Calculated properties

Compound	Space group	System	Functional	Remark	Result
FeCo2Ni2	I4mm, no. 107	Au_Ni (next to 4 Fe and 8 Ni), 25% Au	DFT (PBEsol)	-	electronic density of states near the Fermi level (within about 0.4 eV) 1.010 states/eV per atom; spin polarization P close to the Fermi level -50.51 %; total magnetization of the cell 13.33 μB; max. atomic spin moment ms 2.624 μB
AgTl2CrCl6	C2/m, no. 12	In_Tl, 1 in 8	vdW-DF2	-	total magnetization of the cell 12 μB; max. atomic spin moment ms 2.814 μB
Mg2Rh9Zn	P4/mmm, no. 123	Cu_Rh (site 1 of 4), 1 in 36	HISS	-	electronic density of states near the Fermi level (within about 0.4 eV) 0.566 states/eV per atom
antimony phosphide	R3m, no. 160	nanosheet, 1 layer	PBEsol+D3(BJ)	doubtful	electron affinity 3.56 eV
InSn(110) slab	I4_1/amd, no. 141	6.9 Å film	DFT-LDA	-	work function Φ 4.24 eV
ScB4(100) slab	P4/mbm, no. 127	10.4 Å film	DFT (PBEsol)	-	E_surf 2.64 J/m²
Y6PtIn2	P-62m, no. 189	-	HISS	-	electronic density of states near the Fermi level (within about 0.4 eV) 0.919 states/eV per atom
MgNi2O4	C2/m	neutral Ni vacancy (site 2 of 3), 28-atom cell, from the pure elements	r2SCAN meta-GGA	doubtful: the cell isn't fully relaxed	formation enthalpy 3.95 eV
AgCu3Ni2Sn2	C2/m	-	r2SCAN meta-GGA	-	electronic density of states near the Fermi level (within about 0.4 eV) 0.351 states/eV per atom
Mn2CoO6	-	neutral O vacancy (next to 1 Co and 2 Mn) in a sheet, 27-atom cell	HSE06 hybrid DFT	not the ground state; doubtful: the cell's symmetry or starting geometry may have kept it from a lower structure	electron affinity 6.63 eV
FePt4Zn	P4/mmm, no. 123	-	DFT (PBEsol)	-	net magnetization 0.59 μB per atom
WSn3S4Se4	R3m, no. 160	neutral V_Sn, 48-atom cell	rev-vdW-DF2	-	electronic density of states near the Fermi level (within about 0.4 eV) 0.350 states/eV per atom
AgSe2TaO7	Cmcm	-	rev-vdW-DF2	-	formation enthalpy -1.48 eV per atom
Pu2TaRh9(0001) slab	P-3m1, no. 164	6.8 Å film	r2SCAN meta-GGA	-	work function Φ 3.94 eV
KLa2TaO6	R3, no. 146	Sr_K, 1 in 4	DD-r2SCANH	-	calculated width of the largest electronic gap close to EF 3.974 eV; calculated HOMO-LUMO gap 1.993 eV; total magnetization of the cell 1 μB; max. atomic spin moment ms 0.483 μB
Ta4V3Rh	P4/mmm, no. 123	Mo_V (site 3 of 3), 1 in 12	mBEEF	-	electronic density of states near the Fermi level (within about 0.4 eV) 1.025 states/eV per atom